Simulation summary

With r2SCAN0, we obtain for Ca3SrO12 in C2 a theoretical band gap of 5.76 eV.

With GGA-PBEsol, we obtain for Al3Cu8CoTi4 in P4/mmm ((001)-plane biaxial strain: +1.6%, cell clamped out of plane) a net moment of 0.24 μB/atom.